formula & space group & method & remark & energy of mixing ΔE_mix (reference states: InAlSe2 and InGaSe2, both in space group P-1) [meV/atom] \\
\hline
In2AlGaSe4 & P1 & DFT-HSE06 & doubtful: it includes the strain energy of another functional's geometry & 1.110 \\